Simulation summary

We ran r2SCAN+rVV10 on trigonal SbI$_3$ and found that its 5s orbital population per Sb atom (occupied states) is 2.0, its occupied Sb 5s band center relative to the valence band maximum is -8.10 eV, its 5p orbital population per Sb atom (occupied states) is 2.4, its 5p orbital population per I atom (occupied states) is 5.2 and its occupied I 5p band center relative to the valence band maximum is -1.75 eV.

When Au$_3$Cu$_6$Pt (space group P2$_1$/m) is calculated with DFT (r2SCAN), the 5d orbital population per Pt atom (occupied states) is 9.2, the band center ε_5d − E$_F$ of occupied Pt states is -3.20 eV, the 3d orbital population per Cu atom (occupied states) is 9.8, the band center ε_3d − E$_F$ of occupied Cu states is -2.58 eV, the 5d orbital population per Au atom (occupied states) is 9.7 and the band center ε_5d − E$_F$ of occupied Au states is -4.90 eV.

We ran DFT (r2SCAN) on LaZn2Ga (space group P63/mmc) and found that its 5d orbital population per La atom (occupied states) is 2.6, its band center ε_5d − E$_F$ of occupied La states is -2.13 eV, its 4f orbital population per La atom (occupied states) is 0.2, its band center ε_4f − E$_F$ of occupied La states is -1.59 eV, its 3d orbital population per Zn atom (occupied states) is 9.9 and its band center ε_3d − E$_F$ of occupied Zn states is -7.64 eV.

We ran r2SCAN+U on CoSb(PO4)2 (space group P-1) and found that its 3p orbital population per P atom (occupied states) is 1.1, its occupied P 3p band center relative to the valence band maximum is -6.08 eV, its 2p orbital population per O atom (occupied states) is 5.0 and its occupied O 2p band center relative to the valence band maximum is -3.93 eV.

We ran r2SCAN+rVV10 on CsGeBrF$_2$ (space group P2$_1$/m) and found that its 4p orbital population per Br atom (occupied states) is 5.5, its occupied Br 4p band center relative to the valence band maximum is -1.49 eV, its 2p orbital population per F atom (occupied states) is 5.6 and its occupied F 2p band center relative to the valence band maximum is -4.02 eV.

We ran DFT (r2SCAN) on AlRhY (space group P$\bar{6}$2m) and found that its 4d orbital population per Y atom (occupied states) is 2.0, its band center ε_4d − E$_F$ of occupied Y states is -2.47 eV, its 4d orbital population per Rh atom (occupied states) is 8.5, its band center ε_4d − E$_F$ of occupied Rh states is -2.59 eV, its 3p orbital population per Al atom (occupied states) is 2.1 and its band center ε_3p − E$_F$ of occupied Al states is -2.79 eV.

We ran DFT (r2SCAN) on Ga$_3$Li$_2$SbO$_8$ (space group R$\bar{3}$m) and found that its 4s orbital population per Ga atom (occupied states) is 0.5, its occupied Ga 4s band center relative to the valence band maximum is -5.04 eV, its 4p orbital population per Ga atom (occupied states) is 0.7, its occupied Ga 4p band center relative to the valence band maximum is -3.03 eV, its 5s orbital population per Sb atom (occupied states) is 0.7 and its occupied Sb 5s band center relative to the valence band maximum is -7.40 eV.

When C$_{12}$H$_8$Br$_2$N$_2$O$_2$Os (space group Pc) is calculated with r2SCAN+rVV10, the 2p orbital population per C atom (occupied states) is 2.5, the occupied C 2p band center relative to the valence band maximum is -5.56 eV, the 2p orbital population per O atom (occupied states) is 4.4, the occupied O 2p band center relative to the valence band maximum is -6.39 eV, the 4p orbital population per Br atom (occupied states) is 5.5 and the occupied Br 4p band center relative to the valence band maximum is -1.68 eV.

We ran r2SCAN+rVV10 on ScTe (space group Fm$\bar{3}$m) and found that its 3d orbital population per Sc atom (occupied states) is 2.0, its band center ε_3d − E$_F$ of occupied Sc states is -2.81 eV, its 5s orbital population per Te atom (occupied states) is 1.7, its band center ε_5s − E$_F$ of occupied Te states is -12.99 eV, its 5p orbital population per Te atom (occupied states) is 4.7 and its band center ε_5p − E$_F$ of occupied Te states is -4.68 eV.

When K2Ni2(SO4)3 (space group P213) is calculated with r2SCAN+U, the 2p orbital population per O atom (occupied states) is 5.0 and the occupied O 2p band center relative to the valence band maximum is -3.00 eV.

We ran DFT (r2SCAN) on SnInPd$_4$Mg$_2$ (space group R$\bar{3}$m) and found that its 4d orbital population per Pd atom (occupied states) is 9.5, its band center ε_4d − E$_F$ of occupied Pd states is -3.31 eV, its 5s orbital population per In atom (occupied states) is 1.2, its band center ε_5s − E$_F$ of occupied In states is -6.48 eV, its 5p orbital population per In atom (occupied states) is 2.6 and its band center ε_5p − E$_F$ of occupied In states is -3.32 eV.

When OsNiNpU (space group F$\bar{4}$3m) is calculated with DFT (r2SCAN), the 6d orbital population per U atom (occupied states) is 3.1, the band center ε_6d − E$_F$ of occupied U states is -2.83 eV, the 5f orbital population per U atom (occupied states) is 3.0, the band center ε_5f − E$_F$ of occupied U states is -1.33 eV, the 6d orbital population per Np atom (occupied states) is 2.8 and the band center ε_6d − E$_F$ of occupied Np states is -2.92 eV.

We ran DFT (r2SCAN) on CoNiAs (space group Amm2) and found that its 4p orbital population per As atom (occupied states) is 3.9 and its band center ε_4p − E$_F$ of occupied As states is -5.38 eV.

When Ru$_5$VTi$_6$ (space group Immm) is calculated with DFT (r2SCAN), the 3d orbital population per Ti atom (occupied states) is 2.8, the band center ε_3d − E$_F$ of occupied Ti states is -2.46 eV, the 3d orbital population per V atom (occupied states) is 3.9, the band center ε_3d − E$_F$ of occupied V states is -1.80 eV, the 4d orbital population per Ru atom (occupied states) is 7.4 and the band center ε_4d − E$_F$ of occupied Ru states is -2.94 eV.

When Cu$_2$SrK$_2$Cl$_6$ (space group C2/m) is calculated with r2SCAN+rVV10, the 3p orbital population per K atom (occupied states) is 6.0, the occupied K 3p band center relative to the valence band maximum is -13.62 eV, the 3d orbital population per Cu atom (occupied states) is 9.8, the occupied Cu 3d band center relative to the valence band maximum is -0.81 eV, the 3p orbital population per Cl atom (occupied states) is 5.7 and the occupied Cl 3p band center relative to the valence band maximum is -3.71 eV.

When Ba2Mg5Zn12 (space group R-3m) is calculated with DFT (r2SCAN), the 5p orbital population per Ba atom (occupied states) is 6.0, the band center ε_5p − E$_F$ of occupied Ba states is -13.32 eV, the 3d orbital population per Zn atom (occupied states) is 10 and the band center ε_3d − E$_F$ of occupied Zn states is -7.37 eV.

We ran r2SCAN+rVV10 on C$_6$H$_6$CuN$_2$O$_4$ (space group C2/c) and found that its 2p orbital population per N atom (occupied states) is 3.2, its occupied N 2p band center relative to the valence band maximum is -5.47 eV, its 1s orbital population per H atom (occupied states) is 0.7 and its occupied H 1s band center relative to the valence band maximum is -6.58 eV.

When C$_{13}$H$_9$N$_3$O$_6$S$_4$ (space group P$\bar{1}$) is calculated with r2SCAN+rVV10, the 2p orbital population per C atom (occupied states) is 2.6, the occupied C 2p band center relative to the valence band maximum is -6.45 eV, the 1s orbital population per H atom (occupied states) is 0.6, the occupied H 1s band center relative to the valence band maximum is -7.38 eV, the 2p orbital population per O atom (occupied states) is 4.3 and the occupied O 2p band center relative to the valence band maximum is -5.41 eV.

We ran DFT (r2SCAN) on ZnRh$_2$MgSc$_4$ (space group R$\bar{3}$m) and found that its 3d orbital population per Sc atom (occupied states) is 1.9, its band center ε_3d − E$_F$ of occupied Sc states is -1.86 eV, its 4d orbital population per Rh atom (occupied states) is 8.4, its band center ε_4d − E$_F$ of occupied Rh states is -2.62 eV, its 3d orbital population per Zn atom (occupied states) is 9.9 and its band center ε_3d − E$_F$ of occupied Zn states is -7.41 eV.

When BiAu$_2$Cs$_4$As (space group Amm2) is calculated with r2SCAN+rVV10, the 5p orbital population per Cs atom (occupied states) is 6.0, the occupied Cs 5p band center relative to the valence band maximum is -9.90 eV, the 5d orbital population per Au atom (occupied states) is 9.8, the occupied Au 5d band center relative to the valence band maximum is -3.81 eV, the 6s orbital population per Bi atom (occupied states) is 1.8 and the occupied Bi 6s band center relative to the valence band maximum is -10.17 eV.

When orthorhombic ScLaO$_3$ (space group Pnma) is calculated with DFT (r2SCAN), the 5d orbital population per La atom (occupied states) is 1.2, the occupied La 5d band center relative to the valence band maximum is -2.07 eV, the 4f orbital population per La atom (occupied states) is 0.2, the occupied La 4f band center relative to the valence band maximum is -1.19 eV, the 3d orbital population per Sc atom (occupied states) is 1.2 and the occupied Sc 3d band center relative to the valence band maximum is -2.09 eV.

We ran r2SCAN+rVV10 on Au$_2$BaAs$_4$ (space group Fddd) and found that its 5p orbital population per Ba atom (occupied states) is 6.0, its occupied Ba 5p band center relative to the valence band maximum is -14.10 eV, its 5d orbital population per Au atom (occupied states) is 9.7, its occupied Au 5d band center relative to the valence band maximum is -4.50 eV, its 4s orbital population per As atom (occupied states) is 1.7 and its occupied As 4s band center relative to the valence band maximum is -10.82 eV.

We ran r2SCAN+rVV10 on Y$_4$AsTe$_3$ (space group I4/mmm) and found that its 4d orbital population per Y atom (occupied states) is 2.2, its 4s orbital population per As atom (occupied states) is 1.5, its band center ε_4s − E$_F$ of occupied As states is -11.42 eV, its 4p orbital population per As atom (occupied states) is 4.0, its band center ε_4p − E$_F$ of occupied As states is -3.33 eV and its 5s orbital population per Te atom (occupied states) is 1.6.

When GaBiTeO$_6$ (space group P$\bar{3}$1c) is calculated with DFT (r2SCAN), the 2p orbital population per O atom (occupied states) is 5.0 and the occupied O 2p band center relative to the valence band maximum is -3.16 eV.

We ran DFT (r2SCAN) on Fe2Ni (space group C2/m) and found that its 3d orbital population per Fe atom (occupied states) is 6.7, its band center ε_3d − E$_F$ of occupied Fe states is -2.90 eV, its 3d orbital population per Ni atom (occupied states) is 8.8 and its band center ε_3d − E$_F$ of occupied Ni states is -2.63 eV.

We ran DFT (r2SCAN) on Ga$_3$PtY$_2$ (space group Fmmm) and found that its 4d orbital population per Y atom (occupied states) is 2.0, its band center ε_4d − E$_F$ of occupied Y states is -2.60 eV, its 5d orbital population per Pt atom (occupied states) is 8.9, its band center ε_5d − E$_F$ of occupied Pt states is -3.49 eV, its 4s orbital population per Ga atom (occupied states) is 1.1 and its band center ε_4s − E$_F$ of occupied Ga states is -6.95 eV.

When V$_4$Cu$_3$S$_8$ (space group Cm) is calculated with DFT (r2SCAN), the 3d orbital population per Cu atom (occupied states) is 9.6, the band center ε_3d − E$_F$ of occupied Cu states is -2.51 eV, the 3d orbital population per V atom (occupied states) is 3.7, the band center ε_3d − E$_F$ of occupied V states is -2.26 eV, the 3p orbital population per S atom (occupied states) is 4.7 and the band center ε_3p − E$_F$ of occupied S states is -3.91 eV.

We ran r2SCAN+rVV10 on Cs2Pa2PuTe6 (space group C2/m) and found that its 5p orbital population per Cs atom (occupied states) is 6.0, its band center ε_5p − E$_F$ of occupied Cs states is -9.98 eV, its 6d orbital population per Pa atom (occupied states) is 2.4, its 5f orbital population per Pa atom (occupied states) is 1.8, its band center ε_5f − E$_F$ of occupied Pa states is -1.11 eV and its 6d orbital population per Pu atom (occupied states) is 1.8.

When PrMn7O12 (space group C2/m) is calculated with r2SCAN+U, the 5d orbital population per Pr atom (occupied states) is 1.2, the band center ε_5d − E$_F$ of occupied Pr states is -4.75 eV, the 3d orbital population per Mn atom (occupied states) is 4.9, the band center ε_3d − E$_F$ of occupied Mn states is -4.70 eV, the 2p orbital population per O atom (occupied states) is 5.1 and the band center ε_2p − E$_F$ of occupied O states is -4.53 eV.

When TaInCoS$_3$ (space group P2$_1$/m) is calculated with DFT (r2SCAN), the 3p orbital population per S atom (occupied states) is 4.6 and the band center ε_3p − E$_F$ of occupied S states is -4.63 eV.

When Au$_3$Rb$_8$OBr$_3$ (space group R$\bar{3}$m) is calculated with r2SCAN+rVV10, the 4p orbital population per Rb atom (occupied states) is 6.0, the occupied Rb 4p band center relative to the valence band maximum is -11.09 eV, the 5d orbital population per Au atom (occupied states) is 10, the occupied Au 5d band center relative to the valence band maximum is -2.56 eV, the 2p orbital population per O atom (occupied states) is 5.4 and the occupied O 2p band center relative to the valence band maximum is -0.02 eV.

When Au$_3$Cs$_6$Br$_2$Cl (space group C2/m) is calculated with r2SCAN+rVV10, the 3p orbital population per Cl atom (occupied states) is 5.8 and the occupied Cl 3p band center relative to the valence band maximum is -1.77 eV.